First-principles data

- diamond cubic Si (Fd-3m), B on Si's site next to a vacancy of Si, charge 0, spin 1/2, about Cs symmetry, nucleus: Si with 4 Si at 2.36 Å, 5.89 Å from the atom with the most spin: HSE Voronoi atomic spin population ρ 0.013 electrons, local s-channel spin population (PAW-sphere projection) 0.001 electrons, spin-up minus spin-down p occupation in the atom's PAW sphere 0.004 electrons